## amorphous Al2O3 with an amorphous HfO2 overlayer, O vacancy (charge -2; spin moment 2 μB; 5.1 Å into the amorphous HfO2 from the interface; nearest its centre are Hf at 1.9 Å, Hf at 2.2 Å and Hf at 2.2 Å) in a stack
PBEsol on HSE06 geometries results
remark: atoms' shifts narrowly missed their lab check; one small model of the interface; includes a wider rearrangement of the stack
initial-state O 1s BE shift due to the defect for the atom with the higher of 2 distinct values 2.7 Å from its center: 0.01 eV
change in O 1s binding energy on introducing the defect (initial-state model, single atom, lower in value of 2 kinds of site 2.9 Å from the defect centre): -0.38 eV
initial-state O 1s BE shift due to the defect for the atom with the higher of 2 distinct values 2.9 Å from its center: -0.29 eV
defect-induced O 1s BE shift in the initial-state approximation (one atom, 3.0 Å from the defect center): -0.27 eV
defect-induced O 1s BE shift in the initial-state approximation (one atom, 3.1 Å from the defect center): -0.33 eV
defect-induced O 1s BE shift in the initial-state approximation (one atom, 3.2 Å from the defect center): -0.24 eV

## the reaction Ni(tmeda)Cl2* + Si* → Ni(tmeda)Cl* + SiCl* on Ni/Si-terminated NiSi(111) precovered with 2.6 Si per nm², 1.54 nm² cell, tmeda: tetramethylethylenediamine
r2SCAN+rVV10//rev-vdW-DF2 results
remark: the same calculation in rev-vdW-DF2 missed its lab check on clean surfaces' barriers; an adsorbed state may be short-lived; further bonds break past the saddle
activation barrier with respect to the separately adsorbed reactants: 0.81 eV

## amorphous indium gallium zinc oxide with an atomic ratio of In:Ga:Zn = 3:1:1, In atom (bonded to 6 O; 2.45 Å from the defect) at interstitial H (charge +1; as a hydroxyl; nearest metals Zn at 2.2 Å, In at 2.4 Å, In at 2.6 Å, Ga at 2.6 Å and In at 2.9 Å)
DFT (r2SCAN) results
remark: not checked against measurements; a learned potential made the glass; without the cell's charged background, about 0.2 eV higher per unit of positive charge; with the core hole its sign may differ
In 1s binding energy shift in the initial-state approximation, relative to the In mean in the pristine film: 0.00 eV
initial-state ΔBE(In 1s) vs. the same atom without the defect: 0.10 eV

## a single Os adatom on W(100)
transition-state theory on RPBE with r2SCAN+rVV10's prefactor results
remark: the same calculation in r2SCAN+rVV10 missed its lab check on barriers
Γ_hop per path in the second easiest direction at 25 °C: 2.8e-18 s⁻¹
Γ_hop per path in the second easiest direction at 100 °C: 2.8e-12 s⁻¹
Γ_hop per path in the second easiest direction at 250 °C: 2e-05 s⁻¹
Γ_hop per path in the second easiest direction at 400 °C: 0.12 s⁻¹

## amorphous In2O3, O atom (bonded to 4 In; 3.10 Å from the defect) at an O vacancy holding two H (charge +2; as one H on metal and a hydroxyl; the missing O was bonded to 4 In; nearest metals In at 2.1 Å, In at 2.1 Å, In at 2.4 Å, In at 2.6 Å and In at 3.5 Å)
DFT (r2SCAN) results
remark: such values missed their lab check; a learned potential made the glass; the sign means little, as η is near 1
C_Q (e²qQ/h) of ¹⁷O: -1.20 MHz
quadrupolar asymmetry parameter η_Q: 0.95

## α-Al2O3, Al-site Pb (Pb_Al), spin state with total moment 0 μB for defect charge +1 and 1 μB for defect charge 0
hybrid DFT (HSE06) results
donor level (0/+1) above E_v: 4.16 eV
donor level (0/+1) below E_c: 3.96 eV

## SiH(CH3)3(a) → SiH(CH3)2(a) + CH3(a) on bromine-precovered molybdenum (110) at 5.3 Br nm⁻², periodic surface cell of 1.12 square nanometres
harmonic transition-state theory on r2SCAN+rVV10//rev-vdW-DF2 results
remark: the same calculation in rev-vdW-DF2 missed its lab check on clean surfaces' barriers; the layer rearranges into a higher form than its reference, and a lower one may exist; only an estimate, as no saddle converged; may be too fast, as any rise to the separated fragments isn't counted
log10 k_f(200 °C) in s⁻¹: 5.3
log10 k_f(300 °C) in s⁻¹: 6.3
log10 k_f(400 °C) in s⁻¹: 7.0

## TiSi2 (Fddd), V dissolved, element-rich limits at μ_i = μ_i(pure element) or where a vacancy formation energy reaches zero, other compounds neglected
PBEsol on r2SCAN geometries results
remark: not checked against measurements
activation energy for interstitial diffusion at equilibrium under Ti-rich conditions, referenced to the most stable site: 3.08 eV
activation energy for interstitial diffusion at equilibrium under Si-rich conditions, referenced to the most stable site: 5.09 eV

## TiAl3 (I4/mmm), Rh migration by the vacancy mechanism, starting from Rh on Al's site and a vacancy of Al, whose lowest pair has Rh moved to Ti's site
RPBE on r2SCAN geometries results
remark: not checked against measurements; activation energies built on it missed their lab check
migration barrier within the (001) plane: 1.38 eV
upper bound on the barrier to 3D long-range migration, E_m: 1.86 eV
highest saddle-point energy for solute jumps, relative to the most stable solute–vacancy pair: 1.38 eV

## polar orthorhombic (Pca21) ZrO2 with Ga on 6.25% of the cation sites and compensating vacancies on 1.56% of the O sites, (001) film at 0% biaxial strain, one quasi-random Zr30Ga2O63 cell, uniform polarization reversal with oxygen crossing the cation planes, through Pbcm
HSE06 on r2SCAN+rVV10 geometries results
remark: not checked against measurements
barrier height for polarization switching: 163.0 meV per formula unit

## amorphous SiO2 with 4.1 nm⁻² Si-CH3, one impact of a neutral 25 eV H atom, along the normal, aimed 0.1 Å from the highest Si atom, closest distance of the line 1.28 Å to H 1.7 Å above the top and 1.40 Å to C 0.8 Å above the top, with the slab at 0 K, depths taken from the host's highest atom, positive beneath, negative above
r2SCAN molecular dynamics results
remark: the pseudopotentials make the closest collision's repulsion too low; one trajectory, not a mean; a learned potential made the glass
projectile–nearest-atom separation at 0.1 fs: 2.84 Å
projectile–nearest-atom separation at 1 fs: 2.30 Å
projectile–nearest-atom separation at 2 fs: 1.81 Å
projectile–nearest-atom separation at 2.9 fs: 1.44 Å
projectile–nearest-atom separation at 3.8 fs: 1.29 Å
projectile–nearest-atom separation at 4.7 fs: 1.46 Å

## Mo substituting for Al at the Σ5 (210)[001] symmetric tilt grain boundary in CsCl-type RuAl, 0.84 solute atoms per nm²
PBEsol + Landauer transport results
remark: the same calculation in r2SCAN missed its lab check on pure metals' clean boundaries; the solute hardly binds there; the solute's site lies off the boundary plane; may not be converged
Δγ_GB (specific resistance change from the clean GB): 0.12 fΩ m²
resistance-area product: 1.82 fΩ m²
electron reflection coefficient R (mean): 70.8 %
areal Landauer conductance: 0.3899 ×10¹⁵ S/m²

## SnO2 with an amorphous structure, reaction Sn-O + H2 → Sn-H + H-O of one molecule with one Sn-O bond, a single typical 2.03 Å bond between the attacked Sn (bound to 6 O) and the leaving O (bound to 3 Sn, angles to the bond 107° and 127°)
PBE0-D3(BJ) on r2SCAN+rVV10 geometries results
remark: barely checked against measurements; a learned potential made the glass; probably about 0.2 eV too low, to judge by coupled cluster on molecules; the search is unsure in glasses with a metal; reducing the cations instead may be far more favourable; the attacked bond doesn't fully break
transition-state energy relative to the gas-phase molecule and pristine glass: 2.13 eV
reaction barrier measured from the molecule's most stable state beside the bond: 1.86 eV

## C (Fd-3m), Nb on C's site, charge -1, spin 1, about Td symmetry, nucleus: Nb with 12 C at 1.90 to 2.59 Å, part of the defect and with the most spin
DD-PBE0 on HSE06 geometries results
net unpaired spin inside the atomic Voronoi polyhedron: 1.225 electrons

## Zr–O bond cleavage in Zr(OH)3-OZr(OH)3 (a cluster model of ZrO2) by HF2⁻ in aqueous solution, 2 additional explicit water molecules, 1 M etchant, alternative to the lowest pathway found, incoming group binds to the metal first
r2SCAN-D4/SMD//B3LYP-D4 results
remark: this method missed its lab check; the metal has fewer neighbors than in many solids, so may react far more easily than its film; the metal may hold too few waters; ωB97M-V's barriers on metals are below measured ones; forms with a further bridge, which can be much lower, were left out
ΔG‡(25 °C, largest rise from reactants or any earlier minimum): 59.0 kJ/mol

## (111) surface of cubic bixbyite Y2O3, initially clean, after substitution of 2 Br for each of 6.2 O atoms per nm², reaction O(surface) + 2 HBr(g) → 2 Br(surface) + H2O(g), in-plane supercell area: 1.94 nm2
rev-vdW-DF2//r2SCAN+rVV10 results
remark: not checked against measurements; a rebuilt layer, which a real surface needn't reach
mean differential reaction energy over the range from zero to this coverage: -1.80 eV
mean ΔE_rxn from 4.6 nm⁻² up to this coverage: -0.44 eV

## amorphous Al2O3 layer contacted on both sides by Ru(0001), mean line of the regular Ru atoms inside the electrode in a stack
LAK ΔSCF on r2SCAN geometries results
remark: one small model of the interface; the stack has a lower, rebuilt form
ΔBE (Ru 3d, Fermi-referenced solid minus vacuum-referenced RuO4 gas): -15.23 eV

## InAl3As4 (P-43m), interstitial N, an ordered alloy
DFT (r2SCAN) results
nitrogen Bader net charge at a total defect charge of 0: -1.99 e
nitrogen Bader net charge at a total defect charge of -1: -1.99 e
nitrogen Bader net charge at a total defect charge of -3: -2.31 e

## AlH(N(CH3)2)2 adsorbed on Ni2Al3(10-11) terminated by aluminum
r2SCAN+rVV10//rev-vdW-DF2 results
remark: the same calculation in rev-vdW-DF2 missed its lab check on binding energies
free energy of adsorption with harmonic vibrational contributions at 200 °C and 10 Pa: -1.86 eV
free energy of adsorption with harmonic vibrational contributions at 300 °C and 10 Pa: -1.54 eV
free energy of adsorption with harmonic vibrational contributions at 400 °C and 10 Pa: -1.23 eV

## hexagonal La2O3 (P-3m1), Y–H complex (Y_La–H_i), charge -1, Cs symmetry, local vibrational mode: the 3rd highest of 4
DFT (r2SCAN) results
proportion of the vibrational mode's kinetic energy localised on the hydrogen of the defect: 0.82
proportion of the vibrational mode's kinetic energy carried by an O neighbour 2.56 Å away from the H of the defect (greater share of 2 such neighbours): 0.03
KE(O)/KE(mode) for O at 2.56 Å from defect H (lower ratio of 2 such atoms): 0.03
squared amplitude of the normalised mass-weighted eigenvector on one O atom at a distance of 2.61 Å from the defect H: 0.02
squared amplitude of the normalised mass-weighted eigenvector on one O atom at a distance of 2.58 Å from the defect H: 0.02
polar angle θ of the displacement relative to c (defect H): 2 deg

## adsorbate-free Cu(111), F atom (bonded to S; F-S 1.57 Å; one of 2 alike) of intact adsorbed SF4, 1.14 nm⁻² coverage
RPBE ΔSCF on r2SCAN+rVV10 geometries results
remark: its lab check passed, but had no case like this
F 1s core-level binding energy relative to E_F (calibrated against one experimental peak): 686.38 eV

## IrAl3 (P6_3/mmc), Na3As-type, uniaxial tension along [0001], other stress components relaxed
RPBE results
remark: the same calculation in r2SCAN missed its lab check
theoretical tensile strength, taken at the first true-stress peak: 22.2 GPa

## single indium atom on the (10-10) face of ruthenium
transition-state theory on r2SCAN+rVV10 with PBEsol's prefactor results
remark: this method missed its lab check on barriers; the slab's magnetism may be an artefact
Γ_hop per path in the second easiest direction at 25 °C: 0.012 s⁻¹
Γ_hop per path in the second easiest direction at 100 °C: 8.7 s⁻¹
Γ_hop per path in the second easiest direction at 250 °C: 16000 s⁻¹
Γ_hop per path in the second easiest direction at 400 °C: 1e+06 s⁻¹

## second transition state in the aqueous cleavage of the Si-F bond of Si(OH)3-F by acid hydrolysis with H3O⁺, 4 further explicit waters, etchant at 1 mol/L, associative path; at this point: Si-F breaks and 3 H transfers
ωB97M-V/SMD//B3LYP-D4 results
Si–F(leaving group) Wiberg bond index: 0.20
IAO charge on the central Si atom: 1.92 e
intrinsic atomic orbital (IAO) charge of the departing fluorine: -0.63 e